DFT results

Compound & Symmetry & System & Functional & Remark & Result & lab value \\
\hline
Ag2In3Al3 & R32 & - & r2SCAN+SOC & doubtful & density of states within about 0.2 eV of the Fermi energy 0.352 states/eV per atom & - \\
Cu3Au-type VIr$_3$ & - & - & LDA & - & density of states within about 0.2 eV of the Fermi energy 0.554 states/eV per atom; mean Fermi velocity ⟨v$_F$⟩ 4.796 10⁵ m/s & - \\
BaFe2Sb2 & I4/mmm & - & HSE06 & not the ground state & density of states within about 0.2 eV of the Fermi energy 0.362 states/eV per atom; spin polarization ratio near the Fermi energy -11.72 %; maximum site-projected spin moment 3.075 μB & - \\
BaPdHgIn & R3m & - & PBEsol & - & density of states within about 0.2 eV of the Fermi energy 0.594 states/eV per atom; mean Fermi velocity ⟨v$_F$⟩ 4.723 10⁵ m/s & - \\
NiSbTe & Pmn2$_1$, No. 31 & - & r2SCAN+SOC & - & density of states within about 0.2 eV of the Fermi energy 0.557 states/eV per atom & - \\
Nb$_5$Fe & Cmmm, No. 65 & - & r2SCAN & - & density of states within about 0.2 eV of the Fermi energy 0.717 states/eV per atom & - \\
TiSe2 & P63mc & +1.6% biaxial strain in the (0001) plane & optB88-vdW & - & density of states within about 0.2 eV of the Fermi energy 0.331 states/eV per atom; E$_{strained}$ − E$_{unstrained}$ 4.515 meV per atom; half-trace of the in-plane stress tensor (compression negative) 1.999 GPa & - \\
Mg$_2$Pd$_3$Sb & P-3m1, No. 164 & - & OFR2 & - & density of states within about 0.2 eV of the Fermi energy 0.370 states/eV per atom & - \\
CaCuIn$_5$ & P4/mmm, No. 123 & - & PBEsol & - & density of states within about 0.2 eV of the Fermi energy 0.410 states/eV per atom; Hill shear modulus 16.44 GPa; VRH Young's modulus 44.70 GPa; C$_{11}$ 88.02 GPa; C$_{12}$ 29.19 GPa; C$_{13}$ 42.14 GPa & - \\
PdCuSc$_2$ & Fm-3m, No. 225 & - & rSCAN & - & density of states within about 0.2 eV of the Fermi energy 0.669 states/eV per atom; mean Fermi velocity ⟨v$_F$⟩ 5.473 10⁵ m/s & - \\
TiVN & P4/mmm, No. 123 & using the TiTaN cell parameters & PBEsol+SOC & - & density of states within about 0.2 eV of the Fermi energy 0.528 states/eV per atom; mean Fermi velocity ⟨v$_F$⟩ 2.364 10⁵ m/s & - \\
TaNbPt & Fmmm, No. 69 & - & PBEsol & - & density of states within about 0.2 eV of the Fermi energy 0.841 states/eV per atom; Hill shear modulus 100.5 GPa; VRH Young's modulus 264.5 GPa; Drude ħω_p (rms average over x, y and z) 3.573 eV; orientation-averaged ρλ product 14.00 10⁻¹⁶ Ω m²; Poisson's ratio ν$_H$ in the Hill approximation 0.317 & - \\
YNiAgZn & R3m, No. 160 & - & LDA & - & density of states within about 0.2 eV of the Fermi energy 0.578 states/eV per atom; mean Fermi velocity ⟨v$_F$⟩ 4.995 10⁵ m/s & - \\
RhGe$_2$ & Fm-3m, No. 225 & - & PBEsol & - & density of states within about 0.2 eV of the Fermi energy 0.403 states/eV per atom; mean Fermi velocity ⟨v$_F$⟩ 7.344 10⁵ m/s; Hill shear modulus 18.25 GPa; VRH Young's modulus 52.47 GPa; C$_{11}$ 161.5 GPa; C$_{12}$ 129.6 GPa & - \\
BaCuGa & P-6m2, No. 187 & - & vdW-DF3-opt1 & - & density of states within about 0.2 eV of the Fermi energy 0.821 states/eV per atom; mean Fermi velocity ⟨v$_F$⟩ 4.002 10⁵ m/s & - \\
MgCaScIn & F-43m, No. 216 & - & r2SCAN+rVV10 & - & density of states within about 0.2 eV of the Fermi energy 0.578 states/eV per atom; mean Fermi velocity ⟨v$_F$⟩ 3.396 10⁵ m/s & - \\
ScHfB$_4$ & Immm, No. 71 & - & PBEsol & - & density of states within about 0.2 eV of the Fermi energy 0.197 states/eV per atom; Hill shear modulus 235.7 GPa; VRH Young's modulus 528.0 GPa; Drude ħω_p (rms average over x, y and z) 5.407 eV; orientation-averaged ρλ product 12.54 10⁻¹⁶ Ω m²; Poisson's ratio ν$_H$ in the Hill approximation 0.120 & - \\
TaGa & Cmcm, No. 63 & - & PBEsol+SOC & - & density of states within about 0.2 eV of the Fermi energy 0.210 states/eV per atom & - \\
CaRhNi & Imma, No. 74 & - & HSE06 & - & density of states within about 0.2 eV of the Fermi energy 0.497 states/eV per atom & - \\
Ti2W2CN3 & Pmm2 & - & PBEsol & doubtful: the average over energy may be far from the value at the Fermi level itself, and can even change the other way & density of states within about 0.2 eV of the Fermi energy 0.321 states/eV per atom & - \\
Lu$_4$SnC$_2$Sb & P-6m2, No. 187 & - & r2SCAN & - & density of states within about 0.2 eV of the Fermi energy 0.277 states/eV per atom & - \\
Y$_4$Rh$_3$Pd & P4/mmm, No. 123 & - & r2SCAN+SOC & - & density of states within about 0.2 eV of the Fermi energy 0.517 states/eV per atom & - \\
Ti$_5$Mo & P-3m1, No. 164 & - & r2SCAN & - & density of states within about 0.2 eV of the Fermi energy 1.807 states/eV per atom; Drude ħω_p (rms average over x, y and z) 3.917 eV; Drude ħω_p (ab-plane component) 3.837 eV; free-carrier plasma energy in the c direction 4.072 eV; orientation-averaged ρλ product 8.127 10⁻¹⁶ Ω m²; basal-plane ρλ 8.555 10⁻¹⁶ Ω m² & - \\
HfTa2N & P4/nmm & at 4 GPa & PBEsol & - & density of states within about 0.2 eV of the Fermi energy 0.634 states/eV per atom & - \\
hexagonal Mn3Ge & P63/mmc & +2.4% biaxial strain in the (11-20) plane & r2SCAN+rVV10 & - & density of states within about 0.2 eV of the Fermi energy 0.773 states/eV per atom; spin polarization ratio near the Fermi energy -40.39 %; maximum site-projected spin moment 3.711 μB & unstrained Mn3Ge (D0_19, P63/mmc): ordered moment 2.4 μB (for Mn, 77 K, composition Mn3.4Ge) \\
Ti4AuCu & P4/mmm & - & WC & - & density of states within about 0.2 eV of the Fermi energy 0.611 states/eV per atom & - \\
HfNbC & R3m & on the lattice of TiNbC & HSE06 & - & density of states within about 0.2 eV of the Fermi energy 0.493 states/eV per atom; mean Fermi velocity ⟨v$_F$⟩ 5.055 10⁵ m/s & - \\
SrRu2GeAs & I4mm & +2% biaxial strain in the (001) plane & HISS & - & density of states within about 0.2 eV of the Fermi energy 0.334 states/eV per atom; E$_{strained}$ − E$_{unstrained}$ 12.95 meV per atom; half-trace of the in-plane stress tensor (compression negative) 5.378 GPa & - \\
InGa & P21/m & - & HSE06 & - & density of states within about 0.2 eV of the Fermi energy 0.348 states/eV per atom; mean Fermi velocity ⟨v$_F$⟩ 13.68 10⁵ m/s & - \\
SrCdSi & P63/mmc & - & SCAN & - & density of states within about 0.2 eV of the Fermi energy 0.165 states/eV per atom & - \\
TiNbSe$_4$ & P2/m, No. 10 & - & r2SCAN+D3(BJ) & - & density of states within about 0.2 eV of the Fermi energy 0.460 states/eV per atom & - \\
Al4AsS3 & I4/mmm & +3.6% uniaxial strain along [001] & r2SCAN & - & density of states within about 0.2 eV of the Fermi energy 0.304 states/eV per atom; E$_{strained}$ − E$_{unstrained}$ 6.849 meV per atom; axial stress under uniaxial loading (tensile positive) 3.250 GPa & - \\